Task: estimate the r2SCAN+rVV10 result for CsCu₂ICl₂ (space group P2₁/m).
Answer: main component Vzz of the EFG tensor at Cs 2.57 ×10²¹ V/m², cesium electric field gradient (EFG) asymmetry parameter 0.75, Cs NQCC (absolute value) 0.213 MHz, highest NQR transition frequency for Cs 0.043 MHz, main component Vzz of the EFG tensor at Cu 2.78 ×10²¹ V/m² and copper electric field gradient (EFG) asymmetry parameter 0.68

Task: estimate the r2SCAN+rVV10 result for NaAcTe2 (space group R-3m).
Answer: main component Vzz of the EFG tensor at Te -0.69 ×10²¹ V/m² and tellurium electric field gradient (EFG) asymmetry parameter 0.00

Q: What does DFT-r2SCAN give for NbAsO₄ (space group Pnna)?
A: The main component Vzz of the EFG tensor at Nb is 15.9 ×10²¹ V/m², the niobium electric field gradient (EFG) asymmetry parameter is 0.54, the Nb NQCC (absolute value) is 123 MHz, the highest NQR transition frequency for Nb is 20.0 MHz, the main component Vzz of the EFG tensor at As is -27.2 ×10²¹ V/m² and the arsenic electric field gradient (EFG) asymmetry parameter is 0.80.

Task: estimate the DFT-r2SCAN result for Pd₃Ga₂ (space group R3̄m).
Answer: main component Vzz of the EFG tensor at Ga 6.30 ×10²¹ V/m², gallium electric field gradient (EFG) asymmetry parameter 0.00, Ga NQCC (absolute value) 26.0 MHz and highest NQR transition frequency for Ga 13.0 MHz

Task: estimate the DFT-r2SCAN result for FeB-type YPt (space group Pnma).
Answer: main component Vzz of the EFG tensor at Y 3.70 ×10²¹ V/m² and yttrium electric field gradient (EFG) asymmetry parameter 0.97

Task: estimate the DFT-r2SCAN result for Yb₄OCl₆ (space group P6₃mc).
Answer: main component Vzz of the EFG tensor at O 0.29 ×10²¹ V/m², oxygen electric field gradient (EFG) asymmetry parameter 0.00, O NQCC (absolute value) 0.181 MHz and highest NQR transition frequency for O 0.054 MHz

Task: estimate the r2SCAN+rVV10 result for NbS₂ (space group R3̄m).
Answer: main component Vzz of the EFG tensor at Nb -6.97 ×10²¹ V/m², niobium electric field gradient (EFG) asymmetry parameter 0.00, Nb NQCC (absolute value) 53.9 MHz, highest NQR transition frequency for Nb 8.99 MHz, main component Vzz of the EFG tensor at S -1.57 ×10²¹ V/m² and sulfur electric field gradient (EFG) asymmetry parameter 0.00

Task: estimate the r2SCAN+rVV10 result for C₁₉H₁₈N₂O (space group Cc).
Answer: main component Vzz of the EFG tensor at O -14.1 ×10²¹ V/m², oxygen electric field gradient (EFG) asymmetry parameter 0.50, O NQCC (absolute value) 8.76 MHz and highest NQR transition frequency for O 2.52 MHz

Task: estimate the DFT-r2SCAN result for CaAlSiO₄(OH) (space group P2₁2₁2₁).
Answer: main component Vzz of the EFG tensor at Ca -2.81 ×10²¹ V/m², calcium electric field gradient (EFG) asymmetry parameter 0.12, Ca NQCC (absolute value) 2.78 MHz, highest NQR transition frequency for Ca 0.594 MHz, main component Vzz of the EFG tensor at Al 2.50 ×10²¹ V/m² and aluminum electric field gradient (EFG) asymmetry parameter 0.83

Q: What does DFT-r2SCAN give for La₂MgPd₃Si₄ (space group P4̄m2)?
A: The main component Vzz of the EFG tensor at La is 6.09 ×10²¹ V/m², the lanthanum electric field gradient (EFG) asymmetry parameter is 0.14, the La NQCC (absolute value) is 30.3 MHz, the highest NQR transition frequency for La is 6.49 MHz, the main component Vzz of the EFG tensor at Mg is -0.66 ×10²¹ V/m² and the magnesium electric field gradient (EFG) asymmetry parameter is 0.00.

Task: estimate the DFT-r2SCAN result for LiCa₂Pt₄Ge₃ (space group P4̄m2).
Answer: main component Vzz of the EFG tensor at Li 0.05 ×10²¹ V/m², lithium electric field gradient (EFG) asymmetry parameter 0.00, Li NQCC (absolute value) 0.053 MHz, highest NQR transition frequency for Li 0.027 MHz, main component Vzz of the EFG tensor at Ca 1.13 ×10²¹ V/m² and calcium electric field gradient (EFG) asymmetry parameter 0.73

Q: What does r2SCAN+rVV10 give for CaIn₃Bi₂ (space group C2/c)?
A: The main component Vzz of the EFG tensor at Ca is 1.43 ×10²¹ V/m², the calcium electric field gradient (EFG) asymmetry parameter is 0.11, the Ca NQCC (absolute value) is 1.41 MHz, the highest NQR transition frequency for Ca is 0.302 MHz, the main component Vzz of the EFG tensor at Bi is -32.7 ×10²¹ V/m² and the bismuth electric field gradient (EFG) asymmetry parameter is 0.24.